- VAgGa (P4/nmm): PBEsol density of states within about 0.2 eV of the Fermi level 0.466 states/eV per atom, shear modulus (Hill average) 57.39 GPa, Young's modulus (Hill average) 151.1 GPa, elastic constant C11 191.0 GPa, elastic constant C12 132.1 GPa, elastic constant C13 103.8 GPa
- Y<sub>4</sub>CS<sub>3</sub> (No. 139): PBEsol density of states within about 0.2 eV of the Fermi level 0.293 states/eV per atom, shear modulus (Hill average) 70.18 GPa, Young's modulus (Hill average) 172.3 GPa, elastic constant C11 263.6 GPa, elastic constant C12 30.00 GPa, elastic constant C13 31.22 GPa
- HfRhPtIn (I-4m2): PBEsol density of states within about 0.2 eV of the Fermi level 0.294 states/eV per atom, mean Fermi velocity 2.888 10⁵ m/s, shear modulus (Hill average) 66.61 GPa, Young's modulus (Hill average) 179.2 GPa, elastic constant C11 232.8 GPa, elastic constant C12 161.3 GPa
- NbNiSi (No. 74): r2SCAN density of states within about 0.2 eV of the Fermi level 0.636 states/eV per atom, Drude plasma energy (mean over directions) 3.428 eV, resistivity times mean free path, ρλ (mean over directions) 15.17 10⁻¹⁶ Ω m²
- Ti<sub>2</sub>Al (No. 139): HSE06 density of states within about 0.2 eV of the Fermi level 0.360 states/eV per atom, mean Fermi velocity 5.392 10⁵ m/s
- Ir<sub>2</sub>Rh<sub>3</sub>Al<sub>5</sub> (No. 123): WC density of states within about 0.2 eV of the Fermi level 0.262 states/eV per atom
- MgMoRh<sub>2</sub> (No. 123): WC density of states within about 0.2 eV of the Fermi level 0.706 states/eV per atom
- YMn2Pb2 (I4/mmm): r2SCAN+SOC (remark: not the ground state) density of states within about 0.2 eV of the Fermi level 0.372 states/eV per atom, largest spin moment on one atom 4.066 μB, largest orbital moment on one atom, in size 0.027 μB
- Mo2Cu3Ag3 (Amm2), on the lattice of Mo2Ru3Ag3: AM05 density of states within about 0.2 eV of the Fermi level 0.942 states/eV per atom
- Nb4B2SnO (P-6m2): r2SCAN density of states within about 0.2 eV of the Fermi level 0.423 states/eV per atom
- CaLa2YRu (P4/mmm), on the lattice of SrLa2YRu: HSE06 density of states within about 0.2 eV of the Fermi level 0.811 states/eV per atom
- IrAl<sub>7</sub> (No. 47): LDA density of states within about 0.2 eV of the Fermi level 0.297 states/eV per atom
- BaCu<sub>2</sub>BP (No. 107): HISS density of states within about 0.2 eV of the Fermi level 0.311 states/eV per atom
- TiCu5 (Cmmm): HSE06 density of states within about 0.2 eV of the Fermi level 0.471 states/eV per atom, shear modulus (Hill average) 46.66 GPa, Young's modulus (Hill average) 125.0 GPa, Poisson's ratio (Hill average) 0.340, longitudinal speed of sound in a polycrystal 4.921 km/s, transverse speed of sound in a polycrystal 2.426 km/s
- MgTi<sub>2</sub>Ir (No. 225): HSE06 density of states within about 0.2 eV of the Fermi level 0.679 states/eV per atom, mean Fermi velocity 2.919 10⁵ m/s
- Ti<sub>2</sub>VPd (No. 131): r2SCAN density of states within about 0.2 eV of the Fermi level 0.958 states/eV per atom
- Rh<sub>3</sub>Ga (No. 194): r2SCAN density of states within about 0.2 eV of the Fermi level 0.714 states/eV per atom
- Ti2MoAl (Fm-3m): HSE06 density of states within about 0.2 eV of the Fermi level 0.522 states/eV per atom, mean Fermi velocity 3.890 10⁵ m/s
- Mo<sub>4</sub>MgGeC<sub>2</sub> (No. 187): HSE06 density of states within about 0.2 eV of the Fermi level 0.405 states/eV per atom
- Heusler TaRu2Al (Fm-3m): BEEF-vdW density of states within about 0.2 eV of the Fermi level 0.029 states/eV per atom
- VWIrCu (No. 47): PBEsol density of states within about 0.2 eV of the Fermi level 0.620 states/eV per atom, mean Fermi velocity 4.357 10⁵ m/s, shear modulus (Hill average) 115.6 GPa, Young's modulus (Hill average) 304.4 GPa, Drude plasma energy (mean over directions) 5.577 eV, resistivity times mean free path, ρλ (mean over directions) 8.724 10⁻¹⁶ Ω m²
- Co<sub>2</sub>PdSn<sub>4</sub> (No. 166): AM05 density of states within about 0.2 eV of the Fermi level 0.606 states/eV per atom
- LuZnGa2 (P4/mmm): HSE06 density of states within about 0.2 eV of the Fermi level 0.212 states/eV per atom, mean Fermi velocity 11.22 10⁵ m/s, shear modulus (Hill average) 57.93 GPa, Young's modulus (Hill average) 138.6 GPa, elastic constant C11 141.4 GPa, elastic constant C12 40.84 GPa
- Li3Tl (Fm-3m), at 3 GPa: r2SCAN+D3(BJ) density of states within about 0.2 eV of the Fermi level 0.333 states/eV per atom, mean Fermi velocity 9.623 10⁵ m/s